Simulation summary

At the PBEsol level, hcp-Ru STGB (10-12)[1-210] with Rh solute (one solute atom per 0.69 nm²) (remark: only its sign in r2SCAN was checked against measurements) shows a Rice-Wang ΔW_sep per solute, no solute migration to a better surface site after cleavage (< 0 embrittling) of -0.08 eV.